According to r2SCAN, Be11RhSe12 (103) (C2) (remark: perhaps lowered by a distortion) has a surface energy γ of 0.40 J m⁻².
At the r2SCAN level, Ti3Os5Ge2 (P4/mbm) (no spin) shows a density ρ of 13.55 g/cm^3, an atomisation energy per atom of 6.41 eV per atom and a density of states at the Fermi level of 0.222 per eV per atom.
According to r2SCAN+rVV10, Ta2Ni10PoTeSe2 (Amm2) has a density ρ of 9.44 g/cm^3, an atomisation energy per atom of 5.04 eV per atom and a density of states at the Fermi level of 0.442 per eV per atom.
At the r2SCAN level, V2O5 (P3_112) shows a shear modulus of 19 GPa and a Young's modulus of 52 GPa.
At the r2SCAN+U level, Sr12Fe7WO28 (P4mm) shows a density ρ of 5.62 g/cm^3, an energy above the lowest-energy combination of other phases of 8 meV per atom and a density of states at the Fermi level of 0.10 per eV per atom.
According to HSEsol, La2ZnO2Te2 (P-4m2) has a computed band gap of 2.42 eV.
According to HSE06, Ag2SnCl4 (Fmm2) has a computed band gap of 2.58 eV.
At the r2SCAN+rVV10 level, CrNb4V2SiO20 (P2) shows a computed band gap of 1.64 eV.
According to r2SCAN, Ag2PbMgS4 (112) (I-4) has a surface energy γ of 0.40 J m⁻².
According to r2SCAN+U+rVV10, Ni(NO3)2 (P2_1/c) has a computed smallest direct gap of 3.24 eV.
According to r2SCAN, RaRhAl4 (001) (P4/nbm) (another termination) has a surface energy γ of 0.70 J m⁻².
According to r2SCANh, KNaGe2O5 (P21/c) has a formation energy of -1.91 eV per atom.
According to r2SCAN+D4, Bi2TeS2 (Pnma) has a density ρ of 7.11 g/cm^3 and an energy above the lowest-energy combination of other phases of 50 meV per atom.
At the r2SCAN level, the (100) surface of CaY2O4 (Fd-3m) shows a surface energy γ of 1.08 J m⁻².
According to r2SCAN, Mg3Rh2Pd2Pb (P4/mmm) has a formation energy of -0.49 eV per atom.
According to r2SCAN+rVV10, BiAlTe2 (0001) (P-3m1) has a surface energy γ of 0.12 J m⁻².
According to the study of doping limits (r2SCAN, against HSE06's band edges), K3TaNb2O9 (P3m1) has an n-type doping limit (E_CBM − EF) of -0.90 eV.
At the r2SCAN+U level, Sr2ScV2O9 (P21/m) shows a B0 of 68 GPa.
At the r2SCAN level, Li2Ca2MgSn2Te6 (R-3m) shows a density ρ of 4.87 g/cm^3, an energy above the lowest-energy combination of other phases of 42 meV per atom and an atomisation energy per atom of 3.32 eV per atom.
At the r2SCAN+rVV10 level, CsTa3Ni4Sb2 (P4/nmm) shows a volume per atom of 22.5 Å^3/atom.
At the r2SCAN level, BeSi3As2 (I-4m2) shows a density ρ of 3.47 g/cm^3, an energy above the lowest-energy combination of other phases of 16 meV per atom and an atomisation energy per atom of 4.10 eV per atom.
According to r2SCAN, ZnAlON (Pmn2_1) has a shear modulus of 72 GPa and a Young's modulus of 188 GPa.
At the r2SCAN level, FeSi-type PdGa shows a computed band gap of 0.00 eV.
At the r2SCAN level, SrIn2Pb4 (P-1) shows a density ρ of 8.87 g/cm^3, an energy above the lowest-energy combination of other phases of 66 meV per atom, an atomisation energy per atom of 2.76 eV per atom and a density of states at the Fermi level of 0.45 per eV per atom.
At the r2SCAN level, Ba2CdS2F2 (P4_2/nmc) shows a volume per atom of 23.3 Å^3/atom.
At the r2SCAN level, BiCuSe2 (Pnma) shows a volume per atom of 25.1 Å^3/atom.
According to r2SCAN+rVV10, a neutral Te vacancy defect in ordered Sn0.75Ge0.25Te (R3m) (under tellurium-rich conditions) has an energy of formation of 2.05 eV.
According to HSE06+D3, PbThO4 (C2/c) has a volume per atom of 14.0 Å^3/atom.
At the r2SCAN level, SiTe (R3m) shows a density ρ of 5.08 g/cm^3, an atomisation energy per atom of 3.20 eV per atom and a density of states at the Fermi level of 0.013 per eV per atom.
At the r2SCAN0 level, PbZn6Pd7F42 (R-3) (remark: the magnetic order is undecided) shows a net spin moment of 0.04 μB per atom.
According to r2SCAN, ZnGa2SiN4 (Pmn2_1) has a formation energy of -0.80 eV per atom.
According to r2SCAN, Mg3Mn2Te5 (Imm2) has a B0 of 39 GPa.